compound & symmetry & theory & remark & result \\
\hline
full-Heusler Co2FeSn & - & SCAN & - & D(E) averaged from about 0.2 eV below to about 0.2 eV above EF 0.152 states/eV per atom; Fermi-surface average of vF 10.65 10⁵ m/s; spin polarization ratio near the Fermi energy 92.25 %; largest atomic spin magnetic moment 3.148 μB \\
SrCuGa3 & I4mm, no. 107 & rSCAN & doubtful: the cell isn't fully relaxed & D(E) averaged from about 0.2 eV below to about 0.2 eV above EF 0.327 states/eV per atom \\